Calculated properties

## intact Zn–O bond near the amorphous HfO$_2$/amorphous InGaZn$_4$O$_7$ interface, 0.2 Å into the amorphous HfO2 from interface 1, total charge 0, reaction: among the atoms of Zn-O + H2O, a step that breaks O-Hf and O-H and forms Ga-O, Zn-O, Zn-O, O-Hf and O-H
RPBE results
remark: one path at one site in one model; the products have a lower arrangement; not checked against measurements
final-state energy relative to the isolated neutral site and gas-phase H$_2$O: 1.20 eV

## regular Si-O bond near the interface of SiO2 on the polar faces of GaN, 1.3 Å into the amorphous SiO2 from interface 1, the Ga face, (0001), of GaN against SiO2, total charge 0, reaction: Si-O + H2O → Si-OH + H-O
DFT (r2SCAN) results
remark: one path at one site in one model; an end point may not be fully relaxed; the products have a lower arrangement; not checked against measurements
final-state energy relative to the isolated neutral site and gas-phase H$_2$O: -1.24 eV

## regular Si-N bond near the interface of Si3N4 on the polar faces of GaN, 1.1 Å into the amorphous Si3N4 from interface 2, the N face, (000-1), of GaN against Si3N4, total charge 0, reaction: Si-N + H2O → Si-OH + H-N
RPBE results
remark: one path at one site in one model; the bonds that change differ from those named; an end point may not be fully relaxed; may include a change elsewhere in the stack; the path dips below its end; not checked against measurements
final-state energy relative to the isolated neutral site and gas-phase H$_2$O: 1.03 eV

## intact Al–O bond near the amorphous Al$_2$O$_3$/amorphous SiO$_2$ interface, 0.6 Å into the amorphous Al2O3 from interface 1, total charge 0, reaction: Al-O + H2O → Al-OH + H-O
r2SCAN+rVV10 results
remark: one path at one site in one model; the bonds that change differ from those named; an end point may not be fully relaxed; the path dips below its end; not checked against measurements
final-state energy relative to the isolated neutral site and gas-phase H$_2$O: -0.41 eV